Simulation summary

Formula  Space group  Case  Theory  Remark  Result
CaTcF6  No. 225  (110) slab, 8.8 Å thick layer  HISS+SOC  -  work function 5.72 eV
TaSiTe  P4/nmm  sheet, 3 layers  DFT (LDA)  -  work function 4.47 eV
Sc3ZrGa12  No. 123  point defect Cd_{Sc} (site 2 of 2), 1-in-6 replacement  DFT (LDA)  doubtful  density of states within about 0.4 eV of the Fermi level 0.374 states/eV per atom
Ti5Ga2N3  No. 166  point defect V_{Ti}^0 (site 3 of 3), 40-atom supercell, referenced to the pure elements  BEEF-vdW  doubtful: it includes the strain energy of another functional's geometry  defect formation energy 2.74 eV
RbLiWO4  No. 82  (100) slab, 5.8 Å thick layer  MACE-MPA-0 (machine-learned potential)  -  surface energy 0.27 J/m²
CsRb3RhO4  No. 8  -  DFT-HSE06  -  volume 22.6 Å³ per atom
V2MoCr  No. 123  (110) slab, 4.2 Å thick layer  DFT-r2SCAN  -  surface energy 2.97 J/m²
La5GeSe4  I4/m  neutral Se interstitial, 30-atom cell, from the pure elements  DFT-HSE06  doubtful: it includes the strain energy of another functional's geometry  defect formation energy 0.40 eV
Cs2PbSn2Te4  C2/m  -  HSE12  -  calculated widest gap near the Fermi level 1.232 eV; calculated gap between filled and empty levels 1.232 eV
Sc4Ni2ZnGa  No. 166  (10-10) slab, 5.3 Å thick layer  HSEsol  -  work function 3.50 eV
FeCoPt  Cmcm  -  MACE-MPA-0 (machine-learned potential)  -  volume 13.1 Å³ per atom
Ba2Pt6SnGe  No. 12  -  DFT-HSE06  -  density of states within about 0.4 eV of the Fermi level 0.277 states/eV per atom